Simulation summary

Formula & Symmetry & Theory & n$_{max}$ − n$_{min}$ & Refractive index n \\
\hline
ordered Ba$_{0.25}$Sr$_{0.75}$TiO$_3$ & P4/mmm, no. 123 & HSE06, of the electrons alone, at long wavelengths & 0.001 & 2.268 \\
BaMo2(PO4)3 & Cc & HSE06, on the structure from r2SCAN+U, of the electrons alone, at long wavelengths & 0.081 & 1.818 \\